Computed values

Calculations on V_Se (q = 0) in ordered ZrS1.5Se0.5 (space group P3m1, #156) (calculated in a cell of 24 atoms) with DFT (LDA) (remark: doubtful: the moment doesn't fit the electron count, so bands are partly filled on this k-mesh) yield a calculated largest eigenvalue gap in the neighborhood of the Fermi level of 0.593 eV and a calculated E_LUMO − E_HOMO of 0.000 eV. With DFT-r2SCAN, we obtain for a (110)-oriented surface of magnesium oxide (space group F-43m, #216) (11.4 Å slab) a surface energy σ of 1.54 J m-2. When MgO (Fm-3m) is measured, the mean surface energy is 1 J/m² (298 K). Calculations on a (10-10)-oriented surface of 2H-gallium antimonide (7.6 Å slab) with DFT-r2SCAN yield an electron affinity χ of 4.00 eV. Experiment gives GaSb (cubic, F-43m) an electron affinity of 4.06 eV (300 K). Calculations on ordered Ge0.5Si2.5N4 (space group R-3m, #166) with PBEsol+D3(BJ) yield a calculated largest eigenvalue gap in the neighborhood of the Fermi level of 2.274 eV and a calculated E_LUMO − E_HOMO of 2.274 eV.